First-principles data

With rev-vdW-DF2, we obtain for the band of the Si-O stretch of O bonded to Hf and Si (mixed with the Hf-O stretch of O bonded to Hf and Si; one mode per cell) at the reacting site before the step Hf-O-H* + TiCl4 → Hf-O-TiCl3* + HCl (earlier: HfCl4 binds at O-H and loses Cl as HCl, then H2O replaces the grafted group's Cl with OH, releasing HCl (three times)) on hydroxylated α-cristobalite SiO2(101) (single silanols, 4.9 OH/nm²) (cell covering 1.6 square nanometres) (remark: not checked against measurements) an infrared intensity (per cell, field normal to the surface) of 440 km/mol.